Calculated properties

wolframite-type GaTaO4 (P2/c), +2.4% biaxial strain in the (001) plane by B3LYP => volume 11.2 Å³/atom
RbCaSbI6 (P312, #149), +1.5% biaxial strain parallel to (0001) by PET-OMAD-S (machine-learned potential) => volume 46.8 Å³/atom
Rb2NaZnF6 (Fm-3m, #225) by PET-MAD-S 1.6 (machine-learned potential) => volume 14.8 Å³/atom
NbWGeC3 (P3m1, #156) by BEEF-vdW => volume 13.2 Å³/atom
SrMg2Au (Cmcm, #63) by MACE-MPA-0 (machine-learned potential) => volume 26.7 Å³/atom
ZrV3In2C2 (P3m1) by PET-MAD-S 1.6 (machine-learned potential) => volume 14.5 Å³/atom
CsKNa2C4 (Pmm2, #25) by PBEsol => volume 21.4 Å³/atom
MgPtCuTl (F-43m, #216) by r²SCAN => volume 16.9 Å³/atom
NbCuSn (P6_3/mmc, #194) by PET-OMAD-S (machine-learned potential) => volume 16.6 Å³/atom
RuCuGa2 (P4/mmm) by PET-OMAD-S (machine-learned potential) => volume 13.2 Å³/atom
PdAgC4N4 (Cmcm, #63) by rVV10 => volume 18.1 Å³/atom
chalcopyrite ZnSiP2 (I-42d, #122), [110] axis strained uniaxially by -2% by PBEsol => volume 18.5 Å³/atom